Simulation summary

Q: What does r²SCAN give for Hf3ZrTi2N6 (space group Pm) (remark: doubtful: it includes the strain energy of another functional's geometry)?
A: The enthalpy of mixing ΔH_mix from the P2/m end members HfTiN2 and HfZrN2 is 11.53 meV per atom.